quaternary Heusler VFeCoAl [F-43m, No. 216] / r2SCAN / bulk modulus: 181 GPa
Ni4Au2Si7 [C2/m, No. 12] / r2SCAN / bulk modulus: 167 GPa